DFT results

Task: estimate the GGA-PBEsol result for bcc niobium metal (0 0 1) (slab thickness = 19.6 Å).
Answer: mean NN distance 2.791 Å, slab thickness between the outermost nuclei 17.68 Å and shortest interatomic distance 2.727 Å